compound  space group  system  method  lattice parameter along the a axis [angstrom]  c-axis lattice parameter [angstrom]  average bond length at the dopant site (8 nearest neighbors) [angstrom]  relative change in volume per atom [%]
Ru-Ir-Ni-Al compound RuIr2NiAl4  R-3m, No. 166  Fe on the Al site (next to 4 Ir, 1 Ni and 3 Ru), 3.57% Fe  PBEsol  4.188  20.45  2.570  -0.063